| formula | space group | case | functional | remark | result | measured |
|---|---|---|---|---|---|---|
| ZrVSi2O7 | C2 | spins alternating (110) planes | DFT (r2SCAN) | - | ρ<sub>calc</sub> 4.001 g/cm^3; nearest-neighbor distance averaged over all atoms 1.711 angstrom | - |
| OsNi<sub>6</sub>Cu | P4/mmm | - | DFT (r2SCAN) | - | ρ<sub>calc</sub> 11.45 g/cm^3; nearest-neighbor distance averaged over all atoms 2.489 angstrom; lattice parameter a 3.545 angstrom; cell length c 6.992 angstrom; average of the 12 shortest interatomic distances from the Os site 2.496 angstrom | - |
| CoCu4In | F-43m | +0.8% biaxial strain in the (001) plane | DFT (r2SCAN) | doubtful: the cells may be in different spin or electronic states, so their differences needn't come from the stated change | ρ<sub>calc</sub> 8.912 g/cm^3; nearest-neighbor distance averaged over all atoms 2.536 angstrom; shortest bond length from In to its first coordination sphere 2.823 angstrom; largest In–ligand distance in the first coordination shell 2.959 angstrom; strain along the (001) plane normal -0.524 % | - |
| FeMoS<sub>4</sub>Cl | P4/nmm | - | rVV10 | - | ρ<sub>calc</sub> 3.019 g/cm^3; nearest-neighbor distance averaged over all atoms 2.205 angstrom; lattice parameter a 7.901 angstrom; cell length c 5.560 angstrom; average of the 2 shortest interatomic distances from the S site 2.285 angstrom | - |
| ordered Al<sub>0.5</sub>Ga<sub>0.5</sub>Te | Cm | - | HSE06+D3 | - | ρ<sub>calc</sub> 4.662 g/cm^3; nearest-neighbor distance averaged over all atoms 2.564 angstrom; lattice parameter a 7.084 angstrom; b-axis length 12.27 angstrom; cell length c 8.972 angstrom; β (conventional cell) 105.3 ° | - |
| BaIn | Cmcm | - | DFT (PBEsol) | - | ρ<sub>calc</sub> 5.538 g/cm^3; nearest-neighbor distance averaged over all atoms 3.332 angstrom; lattice parameter a 4.286 angstrom; b-axis length 13.72 angstrom; cell length c 5.142 angstrom; smallest separation between any indium atom and another atom 3.122 angstrom | - |
| Co<sub>7</sub>Al | Fm-3m | (001)-plane biaxial strain: +1.6% | DFT (r2SCAN) | - | ρ<sub>calc</sub> 8.171 g/cm^3; nearest-neighbor distance averaged over all atoms 2.492 angstrom; shortest bond length from Co to its first coordination sphere 2.492 angstrom; largest Co–ligand distance in the first coordination shell 2.544 angstrom; strain along the (001) plane normal -2.605 % | - |
| Ta3Os | Pm-3n | +1.5% uniaxial strain along [110] | DFT (r2SCAN) | - | ρ<sub>calc</sub> 17.80 g/cm^3; nearest-neighbor distance averaged over all atoms 2.645 angstrom; shortest bond length from Ta to its first coordination sphere 2.567 angstrom; largest Ta–ligand distance in the first coordination shell 3.176 angstrom; mean transverse normal strain -0.482 % | - |
| Pb<sub>2</sub>Mg<sub>3</sub>SnS<sub>6</sub> | P3m1 | - | DFT (PBEsol) | - | ρ<sub>calc</sub> 5.216 g/cm^3; nearest-neighbor distance averaged over all atoms 2.740 angstrom; lattice parameter a 3.878 angstrom; average of the 6 shortest interatomic distances from the Mg site 2.656 angstrom | - |
| Nb<sub>7</sub>Ti | I4/mmm | - | DFT (PBEsol) | - | ρ<sub>calc</sub> 8.343 g/cm^3; nearest-neighbor distance averaged over all atoms 2.809 angstrom; lattice parameter a 4.615 angstrom; cell length c 13.05 angstrom; average of the 8 shortest interatomic distances from the Ti site 2.831 angstrom | - |
| TaB (tantalum monoboride) | Pnma | - | DFT (r2SCAN) | - | ρ<sub>calc</sub> 14.16 g/cm^3; nearest-neighbor distance averaged over all atoms 2.144 angstrom; lattice parameter a 6.108 angstrom; b-axis length 3.166 angstrom; cell length c 4.651 angstrom; average of the 7 shortest interatomic distances from the Ta site 2.421 angstrom | TaB (orthorhombic, Cmcm): density = 14.29 g/cm³ (X-ray density) |
| Ba<sub>2</sub>Mo<sub>3</sub>O<sub>8</sub> | C2/m | - | DFT (r2SCAN) | - | ρ<sub>calc</sub> 5.631 g/cm^3; nearest-neighbor distance averaged over all atoms 2.098 angstrom; lattice parameter a 12.20 angstrom; b-axis length 6.500 angstrom; cell length c 5.503 angstrom; β (conventional cell) 111.1 ° | - |